At the transition-state theory on optB88-vdW//r2SCAN+rVV10 level, Mo(CO)6 adsorbed on a full inhibitor layer of 3-hexyne (bound by hexyne → C6H9* + ½ H2; 3.4 per nm²) on clean W(110) surface (A = 1.48 nm², P = 10 Pa) (remark: not checked against measurements; with estimated vibrations) shows a log₁₀ of the equilibrium fractional surface coverage of the undissociated molecule at 250 °C, reactions excluded of -8.1. At the transition-state theory on rev-vdW-DF2//r2SCAN+rVV10 level, Mo(CO)6 adsorbed on a full inhibitor layer of 2,2,6,6-tetramethyl-3,5-heptanedione (enol) (bound by Hthd → C11H19O2* + ½ H2; 1.3 per nm²), less one molecule per cell, on clean Mo(110) surface (A = 1.54 nm², P = 10 Pa) (remark: not checked against measurements; the adsorbed molecule has taken so much charge that it has all but reacted; with estimated vibrations) shows a log₁₀ of the equilibrium fractional surface coverage of the undissociated molecule at 250 °C, reactions excluded of 0.0. At the transition-state theory on r2SCAN+rVV10 level, aniline adsorbed on bare Ru(0001) (1.01 nm² cell, gas at 10 Pa) shows a log₁₀ of the equilibrium fractional surface coverage of the undissociated molecule at 250 °C, reactions excluded of 0.0. According to transition-state theory on r2SCAN+rVV10, (cyclopentadienyl)tris(dimethylamido)hafnium adsorbed on a full inhibitor layer of butylphosphonic acid (bound by BuPO3H2 + OH* → PC4H10O3* + H2O; 3.4 per nm²) on amorphous SiO$_2$ with 4.1 OH/nm² (A = 1.45 nm², P = 10 Pa) (remark: not checked against measurements; one patch of a glass that a learned potential made; the slab has a lower form; with estimated vibrations) has a log₁₀ of the equilibrium fractional surface coverage of the undissociated molecule at 250 °C, reactions excluded of -9.4. At the transition-state theory on optB88-vdW//r2SCAN+rVV10 level, hydridodimethylaluminium adsorbed on bare Cu(111) (0.88 nm² cell, gas at 10 Pa) (remark: not checked against measurements) shows a log₁₀ of the equilibrium fractional surface coverage of the undissociated molecule at 250 °C, reactions excluded of -0.2. According to transition-state theory on rev-vdW-DF2//r2SCAN+rVV10, tricarbonyl(trimethylenemethane)ruthenium adsorbed on a full inhibitor layer of acetylacetone (enol) (bound by Hacac + NH2* → C5H7O2* + NH3; 3.4 per nm²) on amorphous Si3N4 with 4.3 NH2 and 4.3 NH per nm² (1.16 nm² cell, gas at 10 Pa) (remark: not checked against measurements; one patch of a glass that a learned potential made; the slab has a lower form; with estimated vibrations) has a log₁₀ of the equilibrium fractional surface coverage of the undissociated molecule at 250 °C, reactions excluded of -10.4. According to transition-state theory on rev-vdW-DF2//r2SCAN+rVV10, W(CO)6 adsorbed on a full inhibitor layer of (dimethylamino)trimethylsilane (bound by SiMe3(NMe2) + H* → SiC3H9* + C2H7N; 2.7 per nm²), less one molecule per cell, on amorphous Al$_2$O$_3$ with 7.2 OH/nm² (A = 1.11 nm², P = 10 Pa) (remark: not checked against measurements; one patch of a glass that a learned potential made; the slab has a lower form; with estimated vibrations) has a log₁₀ of the equilibrium fractional surface coverage of the undissociated molecule at 250 °C, reactions excluded of -8.7. At the transition-state theory on optB88-vdW//r2SCAN+rVV10 level, dimethylbis(methylcyclopentadienyl)hafnium adsorbed on a full inhibitor layer of butanethiol (bound by BuSH + OH* → C4H9S* + H2O; 3.3 per nm²) on amorphous HfO2 with 6.7 OH per nm² (1.19 nm² cell, gas at 10 Pa) (remark: not checked against measurements; one patch of a glass that a learned potential made; with estimated vibrations) shows a log₁₀ of the equilibrium fractional surface coverage of the undissociated molecule at 250 °C, reactions excluded of -4.9. At the transition-state theory on optB88-vdW//r2SCAN+rVV10 level, butanethiol adsorbed on native copper oxide modeled as Cu$_2$O(100) with 5.6 bridging OH nm⁻² (A = 1.43 nm², P = 10 Pa) (remark: not checked against measurements) shows a log₁₀ of the equilibrium fractional surface coverage of the undissociated molecule at 250 °C, reactions excluded of -5.9.